Be2ZnCdS4 [Pm], on the lattice of Be2ZnCdSe4 / DFT (r2SCAN) / εs 11.0
K2TlGaSe6 [Cm] / PET-OMat-S (machine-learned potential) (remark: without LO-TO splitting) / highest optical phonon frequency at Γ 201 cm-1
TiAuAgLi₂S₄ [I222] / SG4 (remark: doubtful: it includes the strain energy of another functional's geometry) / ΔH_mix relative to Li₂Ag₂TiS₄ (I4̄2m) and Li₂Au₂TiS₄ (I4̄2m) -0.434 meV atom⁻¹
InB₂P₃ [P3m1] / SevenNet-0 (machine-learned potential) (remark: doubtful: the cell is unstable against strain in DFT) / K0 77 GPa
AuTiZr₂ [P4/mmm] / EAM (force field) (remark: without LO-TO splitting) / highest optical phonon frequency at Γ 231 cm-1
Ti2VSi3 [Amm2], +1.6% biaxial strain in the (100) plane / TPSS / electronic density of states near the Fermi level (within about 0.2 eV) 0.667 states/eV per atom
IrRuMoO₆ [P3m1], -1% biaxial strain parallel to (0001) / DFT (r2SCAN) (remark: without LO-TO splitting) / highest optical phonon frequency at Γ 622 cm-1
Al₃N₂P [Imm2], -1.6% biaxial strain parallel to (001) / hybrid DFT (HSE06) / calculated band gap Eg 0.30 eV